cubic Ti3NbN4 (Pm-3m)
functional: GGA-PBEsol
Poisson's ratio (Hill average): 0.229
longitudinal speed of sound in a polycrystal: 9.615 km/s
transverse speed of sound in a polycrystal: 5.702 km/s
elastic Debye temperature: 883.2 K

rhombohedral Rb2Na2HgAs2 (R-3m)
functional: GGA-PBEsol
remark: doubtful: two programs disagree under PBEsol
Poisson's ratio (Hill average): 0.364
transverse speed of sound in a polycrystal: 1.135 km/s
elastic Debye temperature: 116.3 K